First-principles data

## ordered Ge0.375Si0.625 (P3m1, #156)
PET-OMat-S (machine-learned potential) results
volume: 21.5 Å³/atom

## Si7C (P-43m, #215), with the lattice vectors of Ge7C
PBEsol results
density of states within about 0.2 eV of the Fermi level: 0.063 states/eV per atom